We ran N12 on Al2 In3 Sb6 Sc1 (No. 25) and found that its ΔEf is -0.05 eV per atom.